We ran PBEsol ΔSCF on HSE06 geometries on a Si atom (bonded to 4 N at 1.65 to 1.80 Å; 2.8 Å from the defect's centre; 3.4 Å into the amorphous Si3N4 from the interface) at interstitial O (charge -2; 3.2 Å into the amorphous Si3N4 from the interface) in a stack of SiO2 on Si3N4 (remark: atoms' shifts narrowly missed their lab check; one small model of the interface; not converged with the cell's size; the frozen core made Si's shifts 12% too large in test molecules) and found that its Si 2p chemical shift relative to the same atom in the absence of the defect is -1.62 eV, its Si 2p binding-energy shift excluding final-state screening, vs. the same atom with no defect is -1.59 eV and its core-hole screening contribution to the Si 2p shift with respect to the same atom in the absence of the defect is -0.03 eV.
We ran r2SCAN ΔSCF on the B_C–F_i pair in 4H-carborundum (4H polytype, charge +2, on the C site with 4 Si at 1.89 Å, atom: Si with 3 C at 1.82 to 1.83 Å and 1 F at 1.85 Å, 1.9 Å from the defect) (remark: such values missed their lab check; the frozen core may make Si's shifts 10 to 20% too large) and found that its Si 2p binding energy shift with respect to the corresponding site in the pristine bulk is 1.91 eV, its Si 2p XPS chemical shift vs. the mean of all silicon sites in the defect-free crystal is 1.93 eV, its initial-state Si 2p binding-energy shift with respect to the corresponding site in the pristine crystal is 1.86 eV and its final-state contribution to the Si 2p core-level shift relative to the same site in the perfect crystal is 0.05 eV.
When a Si atom (bonded to 3 O at 1.58 to 1.62 Å and 1 Cl at 2.01 Å; bonded to the added Cl; 4.2 Å into the amorphous SiO2 from the interface) at a Si dangling bond (backed by three O) with added Cl (charge 0; 4.6 Å into the amorphous SiO2 from the interface) in a stack of SiO2 on Si(110) is calculated with HSE06 ΔSCF (remark: atoms' shifts narrowly missed their lab check; one small model of the interface; the frozen core made Si's shifts 12% too large in test molecules; includes this model's interface dipole), the Si 2p binding energy shift with respect to the average in the interior of defect-free silicon is 3.65 eV.
When a Si atom (bonded to 4 C at 1.87 to 1.90 Å; 5.8 Å from the defect's centre; 6.4 Å into the 4H-SiC from the interface at the C face (000-1) of 4H-SiC) at interstitial H (charge +1; 4.5 Å into the 4H-SiC from the interface at the Si face (0001) of 4H-SiC) in a stack of model 3 of the polar SiO2/4H-SiC interfaces is calculated with HSE06 ΔSCF (remark: atoms' shifts narrowly missed their lab check; one small model of the interface; the frozen core made Si's shifts 12% too large in test molecules), the Si 2p chemical shift relative to the same atom in the absence of the defect is 0.27 eV.